Calculated properties

[DFT (PBEsol)] cubic Mg2Pd in No. 225: lowest optical phonon at the zone centre (negative if imaginary) = 195.9 cm⁻¹